Calculations on RbK2PbCl5 (space group Immm) with r²SCAN shifted to the HSE06 gap+SOC yield an E_onset (direct absorption, α = 1/μm) of 3.33 eV, a theoretical optical absorption onset relative to E_g of 0.08 eV, an E_onset (direct absorption, α = 10/μm) of 3.33 eV, an α_dir(589 nm) of 0.00 per μm and a maximum theoretical PV efficiency for a 0.5-micrometer-thick absorber (direct absorption only) of 2.1 %.
With r²SCAN+SOC, we obtain for CsAlP2Se4S3 (space group C2) an energy separation of the spin-split valence bands of 8 meV, a spin-splitting parameter α of the valence band of 0.13 eV Å, a CB spin splitting of 25 meV and a spin-splitting parameter α of the conduction band of 0.09 eV Å.
Calculations on KPbCu2Br6 (space group P1) with r²SCAN+rVV10 yield a theoretical band-gap energy (incl. SOC) of 0.00 eV.
With DFT-r2SCAN, we obtain for PdAu15 (space group P-6m2) a lightness in the CIE L*a*b* color space of 80, a CIELAB a* of 5, a CIELAB b* of 6 and a chroma (C*_ab) of 8.
With r²SCAN+rVV10, we obtain for KAuCl4 (space group P21/c) a 46 component of the elastic stiffness tensor in Voigt notation of -0.1 GPa.
Calculations on LaZr2Zn9 (space group R-3m) with DFT-r2SCAN yield a density of states at the Fermi level of 0.42 per eV per atom.
Calculations on YMnInS3 (space group Pnma) with DFT-HSE06 yield a theoretical E_g (direct) of 2.49 eV.
Calculations on Sb-121 Moessbauer spectrometry of Cs3RbAg2Sb2 (space group Pm) with r²SCAN+rVV10 yield a mean isomer shift δ with respect to InSb of 1.00 mm/s.
Calculations on HfRh2Ir (space group P4/mmm) with DFT-r2SCAN yield an interband imaginary permittivity ε″ at 3 eV of 25 and an interband imaginary permittivity ε″ at 5 eV of 13.
With DFT-r2SCAN, we obtain for La4Ir3 (space group C2/m) an average Bader volume of La of 26.0 Å³ and an average Bader volume of Ir of 32.3 Å³.
With DFT-r2SCAN, we obtain for Rh2FeGe (space group I4/mmm) a spontaneous magnetization of 0.89 T and a spin polarization of the density of states at the Fermi level of -5 %. In the lab, Rh2FeGe (phase not stated) shows a saturation moment per atom of 0.547 μB (77 K, in 3 kOe).
Calculations on C16H20FeN14S2 (space group P-1) with DFT-HSE06 yield a theoretical electronic band gap of 4.08 eV.
Calculations on PbZnIn2Br6 (space group R-3) with r²SCAN+rVV10 yield an average Bader volume of Pb of 25.2 Å³, an average Bader volume of Zn of 11.4 Å³, an average Bader volume of In of 33.3 Å³ and an average Bader volume of Br of 36.0 Å³.
With DFT-r2SCAN, we obtain for PdPtSb4 (space group P21/c) a real part of the dielectric function at 633 nm of 12 and a dielectric loss factor ε″ at 633 nm wavelength of 37.
With DFT-r2SCAN, we obtain for UNH (space group R-3m) a Drude plasma energy ħΩ_p of 1.25 eV, a Fermi-surface rms average of v_F of 1.38 ×10⁵ m/s, a ρ_0 × λ of 44.9 ×10⁻¹⁶ Ω m², an ω_p,min of 1.17 eV, a largest principal value of ω_p of 1.41 eV and an electrical resistivity times electron mean free path (ρ·λ) for transport along the best axis of 35.0 ×10⁻¹⁶ Ω m².
With DFT-r2SCAN, we obtain for BiNb3O9 (space group P2_1/m) a 46 component of the elastic stiffness tensor in Voigt notation of -3.3 GPa.
Calculations on PbCrTeO6 (space group C2) with r²SCAN shifted to the HSE06 gap yield a RI (long-wavelength limit) of 2.26, a high-frequency dielectric constant of 5.12, a 589 nm refractive index of 2.14, a birefringence Δn at long wavelengths of 0.205, a birefringence at 589 nm of 0.614 and an E_onset (direct absorption, α = 1/μm) of 1.88 eV.
Calculations on SrSn2 (space group R-3m) with DFT-r2SCAN yield an avg. Bader charge (Sr) of 1.38 e and an avg. Bader charge (Sn) of -0.69 e.
Calculations on Ag6PbCl8 (space group R-3) with DFT-r2SCAN yield an energy above the convex hull of 31 meV/atom, a cohesive energy of the solid of 2.79 eV atom⁻¹, a crystallographic density D_x of 5.25 g/cm3 and a formation energy with SOC of -0.738 eV atom⁻¹.
With DFT-r2SCAN, we obtain for Zr2NiSi (space group Amm2) a spontaneous magnetization of 0.13 T and a spin polarization of the density of states at the Fermi level of -7 %.
Calculations on Zr8Cu3Zn (space group P4/mmm) with DFT-r2SCAN yield a wavelength of the reflectance dip of 610 nm and a minimum reflectance of the dip of 55 %.
With r²SCAN+rVV10, we obtain for KLa2CuSe4 (space group Cmcm) a m_e*[100] of 0.39 mₑ, an electron effective mass along the b axis of 0.94 mₑ and an electron effective mass m_e* along the c direction of 2.7 mₑ.
With r²SCAN+rVV10, we obtain for CsCuHfTe2Se (space group P2_1/m) an average Bader volume of Cs of 37.6 Å³, an average Bader volume of Cu of 15.1 Å³, an average Bader volume of Hf of 14.1 Å³, an average Bader volume of Te of 41.0 Å³ and an average Bader volume of Se of 31.6 Å³.
With r²SCAN+rVV10, we obtain for BiPaSe4 (space group P2/m) an electron effective mass of 3.20 mₑ.
Calculations on Rb3Sr2UO6 (space group C2/m) with DFT-HSE06 yield a maximum absolute site-projected moment within U spheres of 0.90 μ_B.
Calculations on Sc2NbAlB8 (space group P6/mmm) with DFT-r2SCAN yield a scandium 3d density of states at the Fermi energy per eV per scandium atom of 0.40, a niobium 4d density of states at the Fermi energy per eV per niobium atom of 0.40, an aluminum 3p density of states at the Fermi energy per eV per aluminum atom of 0.037 and a boron 2p density of states at the Fermi energy per eV per boron atom of 0.093.
Calculations on MgAgIn2 (space group I4/mmm) with DFT-r2SCAN yield an Ag 4d orbital occupancy per atom of 9.8, a band center ε_4d − E_F of occupied Ag states of -5.38 eV, an In 5s orbital occupancy per atom of 1.4, a band center ε_5s − E_F of occupied In states of -5.21 eV, an In 5p orbital occupancy per atom of 2.4 and a band center ε_5p − E_F of occupied In states of -3.27 eV.
Calculations on Pt4B (space group I4_1/amd) with DFT-r2SCAN yield a lightness in the CIE L*a*b* color space of 79, a CIELAB a* of 3, a CIELAB b* of 6 and a chroma (C*_ab) of 7.
With DFT-r2SCAN, we obtain for Ca2Ir2Ga3Al (space group Cm) a product of resistivity and electron mean free path along the least favourable axis of 34.6 ×10⁻¹⁶ Ω m².
With DFT-r2SCAN, we obtain for La3ScSn2 (space group Immm) a main component V_zz of the EFG tensor at Sc of -2.22 ×10²¹ V/m², a Sc quadrupolar asymmetry parameter η_Q of 0.90, a modulus of the scandium nuclear quadrupole coupling e²Qq/h of 11.8 MHz, a highest NQR transition frequency for Sc of 2.31 MHz, a main component V_zz of the EFG tensor at Sn of 6.15 ×10²¹ V/m² and a Sn quadrupolar asymmetry parameter η_Q of 0.07.
With DFT-r2SCAN, we obtain for MgZrCuZn (space group F-43m) a bare intraband plasma frequency ħω_p of 5.08 eV, a lowest bulk plasmon energy of 13.80 eV, an interband absorption edge of 0.36 eV, a −Re(ε)/Im(ε) at a wavelength of 633 nm of 0.12, a solar absorptance at zero transmittance of 44 % and a visible light transmittance of a 10 nm film of 29 %.
With DFT-HSE06, we obtain for Cs2AgHoCl6 (space group Fm-3m) (remark: 4f levels left out) a theoretical electronic band gap of 5.33 eV.